Simulation summary

Within r2SCAN+rVV10, wurtzite AlN with 12.5% Zn and 4.17% W on the cation sublattice (no applied stress, one SQS realization with cell contents Al40Zn6W2N48) is found to have a basal-plane static dielectric constant at fixed strain of 8.93 and a static dielectric constant along c at fixed strain of 11.10.
Within HSE06 hybrid DFT, N on O's site next to a vacancy of O in InGaZnO4 (space group P2/m) (with its cations ordered, in its lowest form at each charge) (remark: the pair may not be bound; the supercell may bias an open shell's anisotropy; its two charges lie on unlike sites or axes; it may have changed its form; not checked against measurements) is found to have a (+2/+1) charge transition level above the VBM at -1.5% hydrostatic volume change of 1.003 eV.
Hf-doped ZnO (P63mc, 6.25% of Zn sites substituted, 2.6×10²¹ cm⁻³) (neutral dopants on a regular lattice, r2SCAN cell of the dopant-free crystal, SOC off) was studied in LAK on r2SCAN geometries (remark: the same calculation in HSE06 missed its lab check), where its optical effective mass for E ∥ c (pure host, rigid bands, equal electron count) equals 0.669 m_0 and its basal-plane (⊥ c) electron conductivity mass of the pristine host under equivalent rigid-band n-type doping equals 0.711 m_0.
Within r2SCAN on r2SCAN+rVV10 geometries, a C atom (in C2F3O2; bonded to 3 F and C) of reacted CF3COOH (split into C2F3O2 (on Si) and H (on Si)) on bare Si(100) slab with p(2×2) dimer buckling (θ = 0.85 nm⁻²) (remark: other products may be lower) is found to have a Bader effective charge of carbon in the ground state of 1.86 e.